Calculated properties

We ran HSE06 hybrid DFT on Hf3O12Sc4 [#146] and found that its net magnetic moment μ is 0.00 Bohr magnetons per atom. When Ca2NiTeO6 [P21/c] is calculated with r2SCAN meta-GGA, the net magnetic moment μ is 0.00 Bohr magnetons per atom.